tetragonal Pd3IrZr2Si4 in P-4m2, tetragonal, in the Zr2IrNi3Si4 lattice; DFT (LDA); density of states within about 0.2 eV of the Fermi level: 0.358 states/eV per atom
tetragonal Ag2Sc3 in I4/mmm, tetragonal; DFT-HSE06; density of states within about 0.2 eV of the Fermi level: 0.576 states/eV per atom; shear modulus (Hill average): 38.70 GPa; Young's modulus (Hill average): 98.57 GPa; elastic constant C11: 100.3 GPa; elastic constant C12: 59.52 GPa; elastic constant C13: 54.72 GPa
rhombohedral MoCu2Cl6 in R-3, rhombohedral; SOGGA; density of states within about 0.2 eV of the Fermi level: 0.473 states/eV per atom; spin polarisation near the Fermi level: 99.98 %; largest spin moment on one atom: 1.772 μB
rhombohedral CdGeN2 in R-3m, rhombohedral; revTPSS; density of states within about 0.2 eV of the Fermi level: 0.173 states/eV per atom; mean Fermi velocity: 2.588 10⁵ m/s